The (10-10) surface of GaCrS3 (space group P31c) was studied in r2SCAN+rVV10, where its work function equals 5.46 eV.
The (0001) facet of InO2Sc (space group R-3m) was studied in DFT (r2SCAN), where its work function equals 4.31 eV.
The (110) facet of AgPt3Sn4 (space group Cmce) was studied in DFT (r2SCAN), where its work function equals 4.43 eV.
The (10-10) surface of Ta4NbRe5 (space group R-3m) was studied in DFT (r2SCAN), where its work function equals 4.10 eV.
Within DFT (r2SCAN), the (221) facet of IrRu2W (space group P4/mmm) is found to have a work function of 4.69 eV.
Within DFT (r2SCAN), the (01-11) facet of CTh2 (space group P-3m1) is found to have a work function of 3.14 eV.
The (110) facet of BeLiPt2 (space group Fm-3m) was studied in DFT (PBEsol), where its work function equals 4.27 eV.
Within DFT (PBEsol), the (211) facet of NaO3Re (space group Pm-3m) is found to have a work function of 4.34 eV.
Within DFT (r2SCAN), the (101) surface of LaIr2Ge2 (space group P4/nmm) is found to have a work function of 3.31 eV.
The (311) facet of SbTc2V (space group Fm-3m) was studied in r2SCAN+rVV10, where its work function equals 4.24 eV.
The (001) facet of HfLa2 (space group I4/mmm) was studied in r2SCAN+rVV10, where its work function equals 2.88 eV.
Within r2SCAN+rVV10, the (01-12) surface of Pd3Pb3Bi4 (space group R-3) is found to have a work function of 4.12 eV.